Simulation summary

* high quartz (silicon(IV) oxide): PBEsol+D3(BJ) (remark: doubtful: it includes the strain energy of another functional's geometry) energy relative to the C2/c phase 29.08 meV atom⁻¹